DFT (r2SCAN) predicts that ScPd6Si4 (P-6m2) has a plasma frequency of 2.92 eV, a rms Fermi velocity of 3.64 ×10⁵ m/s, a resistivity times mean free path of 24.3 ×10⁻¹⁶ Ω m², a lowest plasma frequency of 2.75 eV, a highest plasma frequency of 3.24 eV and a resistivity times mean free path along best axis of 18.0 ×10⁻¹⁶ Ω m².

DFT (r2SCAN) gives PtZnAl4 (I4_1/amd) an absorption of a small sphere in water (400 to 700 nm) of 18 μm²/μm³ and an absorption of a small sphere in water (700 to 1350 nm) of 4.9 μm²/μm³.

DFT (r2SCAN) gives HfFe4Ir (F-43m) a formation energy of -0.26 eV/atom.

DFT (r2SCAN) gives La2Pd3PtAl4 (P-4m2) a field gradient Vzz (La) of 4.13 ×10²¹ V/m², a field gradient's asymmetry (La) of 0.67, a quadrupole coupling size (La) of 20.6 MHz and a highest NQR line (La) of 4.20 MHz.

r2SCAN+rVV10 gives La3Sb (Pm-3m) an interband ε2 (3 eV) of 9.6 and an interband ε2 (5 eV) of 7.5.

r2SCAN+rVV10 predicts that MgIn3Bi2 (I41/amd) has an interband ε2 (0.5 eV) of 108, an interband ε2 (0.75 eV) of 76, an interband ε2 (1 eV) of 64, an interband ε2 (1.25 eV) of 59, an interband ε2 (1.5 eV) of 44 and an interband ε2 (2 eV) of 29.

DFT (r2SCAN) predicts that LaRhSi3 (I4mm) has a unscreened plasma energy of free electrons of 4.25 eV, a least unscreened plasma energy over polarisations of 4.00 eV, a lowest plasmon of 15.91 eV, a plasmonic quality −ε1/ε2 at 633 nm of 0.01, a sunlight absorbed by an opaque piece of 44 % and a daylight through a 10 nm film of 23 %.

DFT (r2SCAN) gives Sc8PTe4Se3 (R-3m) a states at Fermi level with spin-orbit coupling of 0.51 per eV per atom.

DFT (r2SCAN) predicts that Hf4FeP (P4/mcc) has a volume of 18.0 Å³/atom.

DFT (r2SCAN) gives Ba2Pd5Ga3 (Ibam) a formation energy of -0.68 eV/atom.

DFT (r2SCAN) gives La2YMg3Ir2Pt (Amm2) an electrons per atom (filled shells, Ir 5d) of 8.3, a band centre from the Fermi level (filled shells, Ir 5d) of -2.39 eV, an electrons per atom (filled shells, Pt 5d) of 9.3 and a band centre from the Fermi level (filled shells, Pt 5d) of -3.48 eV.

DFT (r2SCAN) predicts that Ca3Mg7Pt4 (C2/m) has an elastic constant (C44) of 37.7 GPa, an elastic constant (C55) of 22.6 GPa, an elastic constant (C66) of 34.5 GPa, an elastic constant (C15) of -4.6 GPa, an elastic constant (C25) of 2.4 GPa and an elastic constant (C35) of -1.0 GPa.

DFT (r2SCAN) predicts that G-phase Ti6Co16Si7 has a mean Bader charge (Ti) of 1.39 e, a mean Bader charge (Co) of -0.56 e and a mean Bader charge (Si) of 0.09 e.

DFT (r2SCAN) gives NiIr2 (P-3m1) a log moment slope with log volume of 4.61 and a hydrostatic bulk modulus of 309 GPa.

hybrid DFT (HSE06) gives RaGa2GeS6 (P1) a calculated band gap of 3.82 eV.

r2SCAN+U+rVV10 gives K2PbVCl6 (P-1) a sizes of spin moments (with spin-orbit coupling, V) of 2.49 μB.